First-principles data

SiO2 (P213) was studied in SCAN (remark: doubtful), where its hole conductivity effective mass (directional harmonic mean) equals 2.861 m_0.

Experimentally, unstrained ZnS (phase not stated) has a hole mass of 0.59 m_e. Within DFT-PBEsol, 10H-zinc sulfide (P63mc) (+1% biaxial strain in the (0001) plane) is found to have a hole conductivity effective mass (directional harmonic mean) of 0.359 m_0.

Within revPBE+D3(BJ), SnGeSi2O8 (Pm) (at 7.5 GPa) is found to have a hole conductivity effective mass (directional harmonic mean) of 1.442 m_0.

Within DFT-PBE, Zr2PbSrO6 (I-42m) is found to have a hole conductivity effective mass (directional harmonic mean) of 1.691 m_0.

Within DFT-PBEsol, Si2GeO6 (C2) (-3% biaxial strain in the (001) plane) (remark: doubtful) is found to have a hole conductivity effective mass (directional harmonic mean) of 2.551 m_0.

ordered Ga0.75Al0.25N (Pm) was studied in DFT-PBE, where its hole conductivity effective mass (directional harmonic mean) equals 0.557 m_0.

Within DFT-r2SCAN, GaAl2N3 (C222) (+2% biaxial strain in the (100) plane) is found to have a hole conductivity effective mass (directional harmonic mean) of 0.603 m_0, an energy difference ΔE with respect to the unstrained lattice of 7.453 meV per atom and a half-trace of the in-plane stress tensor (compression negative) of 5.439 GPa.

GeHf5N8 (F-43m) was studied in DFT-PBEsol (remark: doubtful), where its hole conductivity effective mass (directional harmonic mean) equals 0.644 m_0.

CuAgBr2 (R3m) (+1.5% uniaxial strain along [0001]) was studied in DFT-PBE, where its hole conductivity effective mass (directional harmonic mean) equals 0.517 m_0, its energy difference ΔE with respect to the unstrained lattice equals 0.636 meV per atom and its axial stress under uniaxial loading (tensile positive) equals 0.534 GPa.

Within AM05, GeC3O8 (C2) is found to have a hole conductivity effective mass (directional harmonic mean) of 2.148 m_0.

Within DFT-r2SCAN, ordered Cs0.5K0.5NbO3 (P4/mmm) (remark: doubtful) is found to have a hole conductivity effective mass (directional harmonic mean) of 1.013 m_0.

Within DFT-PBEsol, ordered AlP0.2As0.8 (I-4m2) is found to have a hole conductivity effective mass (directional harmonic mean) of 0.246 m_0.

Within DFT-PBEsol, lithium niobate (LiNbO3) (C2/m) is found to have a hole conductivity effective mass (directional harmonic mean) of 1.484 m_0.

Within DFT-PBE, SiGe3O8 (Immm) (-1% biaxial strain in the (001) plane) (remark: doubtful) is found to have a hole conductivity effective mass (directional harmonic mean) of 1.345 m_0.

ordered MoS0.5SeTe0.5 (P21/m) was studied in vdW-DF-cx, where its hole conductivity effective mass (directional harmonic mean) equals 1.151 m_0.

AlBaSiH (P3m1) (+1% biaxial strain in the (0001) plane) was studied in revPBE, where its hole conductivity effective mass (directional harmonic mean) equals 0.674 m_0, its energy difference ΔE with respect to the unstrained lattice equals 1.557 meV per atom and its half-trace of the in-plane stress tensor (compression negative) equals 1.271 GPa.

ordered Cd0.5Zn0.5Al2O4 (F-43m) was studied in MS2 (remark: doubtful), where its hole conductivity effective mass (directional harmonic mean) equals 0.887 m_0.

CuKH2Te2 (Pm) was studied in DFT-PBE, where its hole conductivity effective mass (directional harmonic mean) equals 0.484 m_0.

Within vdW-DF-C09, ordered Sn0.25Ge0.5Si0.25O2 (Imm2) (at 12 GPa) is found to have a hole conductivity effective mass (directional harmonic mean) of 1.275 m_0.

Within DFT (LDA), ordered Ge0.25Si0.75 (P3m1) (+3% biaxial strain in the (0001) plane, other dimensions held) (remark: doubtful: the gap is so narrow that the bands may be inverted) is found to have a hole conductivity effective mass (directional harmonic mean) of 0.167 m_0.

CdSnO2 (Cm) was studied in rev-vdW-DF2, where its hole conductivity effective mass (directional harmonic mean) equals 3.256 m_0.

Au2AsPO8 (C2) was studied in DFT-PBEsol, where its hole conductivity effective mass (directional harmonic mean) equals 2.492 m_0.

Within DFT-r2SCAN, potassium triselenide (K2Se3) (Cmc21) is found to have a hole conductivity effective mass (directional harmonic mean) of 1.617 m_0.

Within DFT-r2SCAN, HfZr2O6 (P-3m1) (at 10 GPa) is found to have a hole conductivity effective mass (directional harmonic mean) of 0.703 m_0.

WMoS2Se2 (Pm) (+3% biaxial strain in the (001) plane, other dimensions held) was studied in rev-vdW-DF2, where its hole conductivity effective mass (directional harmonic mean) equals 0.750 m_0, its energy difference ΔE with respect to the unstrained lattice equals 25.13 meV per atom and its half-trace of the in-plane stress tensor (compression negative) equals 6.759 GPa.

Within DFT-PBEsol, ordered Sc0.5In0.5N (P3m1) is found to have a hole conductivity effective mass (directional harmonic mean) of 0.406 m_0.

O3-NaCoO2 (R-3m) (at 10 GPa) was studied in DFT-PBE (remark: doubtful), where its hole conductivity effective mass (directional harmonic mean) equals 3.530 m_0.

Within DFT-PBE, GaAl3O6 (R-3) (remark: doubtful) is found to have a hole conductivity effective mass (directional harmonic mean) of 1.957 m_0.

PbZrBa2O6 (P4/mmm) was studied in DFT-r2SCAN (remark: doubtful), where its hole conductivity effective mass (directional harmonic mean) equals 1.588 m_0.

Within DFT-PBE, CuScS2 (I-42d) is found to have a hole conductivity effective mass (directional harmonic mean) of 1.448 m_0.

Within DFT (LDA), HAlO2 (Cmc21) is found to have a hole conductivity effective mass (directional harmonic mean) of 1.202 m_0.

GeSi3O8 (C2/m) (+2% biaxial strain in the (010) plane) was studied in DFT-PBE, where its hole conductivity effective mass (directional harmonic mean) equals 1.404 m_0, its energy difference ΔE with respect to the unstrained lattice equals 7.766 meV per atom and its half-trace of the in-plane stress tensor (compression negative) equals 7.072 GPa.